DFT results

According to DFT (r2SCAN), a neutral N-site vacancy (V_N) (site 3 of 4) in TaNb4CN4 (I4mm) (simulation box of 50 atoms) has an average outward displacement of the defect's nearest neighbors of -0.153 angstrom and a greatest distance moved by any host atom of 0.390 angstrom.

According to BEEF-vdW, Nb2CuSi2 (Immm) has a density of states within about 0.2 eV of the Fermi energy of 0.466 states/eV per atom.

At the r2SCAN+rVV10 level, V substituting for In in Nb3In (Pm-3n) (1 in 8) shows a density of states within about 0.4 eV of the Fermi energy of 1.121 states/eV per atom.

According to HSE12, the (010) facet of Ta5Co (Cmmm) (13.3 Å thick) has a density of states within about 0.2 eV of the Fermi energy of 0.620 states/eV per atom.

According to DFT (PBEsol), a neutral O vacancy in Ba2SrMgO (P4/mmm) (30-atom cell) has a density of states within about 0.4 eV of the Fermi energy of 0.867 states/eV per atom.

According to DFT (r2SCAN), a Re-on-Y substitution (Re_Y) in 2H-YCuO2 (1 of 8 replaced) has a calculated maximum bandgap in the neighbourhood of the Fermi energy of 0.910 eV and a calculated energy gap between occupied and unoccupied states of 0.549 eV. In experiments on undoped YCuO2 (phase not stated), the optical gap is 3.5 eV.

At the r2SCAN+D3(BJ) level, a 2D sheet of HfZrS3Se (C2/m) (3 layers thick) shows an E_vac − E_VBM of 6.37 eV.

At the DFT (r2SCAN) level, a neutral native Ba interstitial (Ba_i) in BaIrPdO6 (P312) (simulation box of 27 atoms) shows a calculated maximum bandgap in the neighbourhood of the Fermi energy of 0.285 eV and a calculated energy gap between occupied and unoccupied states of 0.000 eV.

According to SevenNet-0 (machine-learned potential), the (010) surface of SrCa4O5 (C2/m) (5.1 Å film) has a surface energy σ of 1.45 J/m2.

At the rVV10 level, a Ca-on-Ta substitution (Ca_Ta) (site 2 of 2) in 6R-TaS2 (1 of 8 replaced) shows a density of states within about 0.4 eV of the Fermi energy of 0.418 states/eV per atom.

At the hybrid DFT (HSE06) level, the (10-10) facet of CoAuSn6 (R-3) (9.1 Å thick) (remark: doubtful: the cells may differ in a second way, such as a distortion that only some of them made, so their differences needn't come from the stated change) shows a vacuum work function of 4.09 eV.

At the hybrid DFT (HSE06) level, the (001) facet of BaPt4Al4 (I4/m) (9.2 Å thick) (remark: doubtful) shows a density of states within about 0.2 eV of the Fermi energy of 0.472 states/eV per atom.

According to DFT (r2SCAN), a Pb-on-Ag substitution (Pb_Ag) in Ag2MnSnS4 (I-42m) (1 of 8 replaced) (remark: doubtful: the moment doesn't fit the electron count, so bands are partly filled on this k-mesh) has a cell spin magnetic moment of 19.11 μ_B and a maximum site-projected spin moment of 4.284 μ_B.

According to BLYP, MgTi4InC2 (P-6m2) has a density of states within about 0.4 eV of the Fermi energy of 0.625 states/eV per atom.

At the hybrid DFT (HSE06) level, Zn8STe7 (R3m) shows a calculated maximum bandgap in the neighbourhood of the Fermi energy of 1.531 eV and a calculated energy gap between occupied and unoccupied states of 1.531 eV.

At the DFT (r2SCAN) level, Ag2MnSiS4 (I-42m) shows a V/N of 21.4 A^3/atom.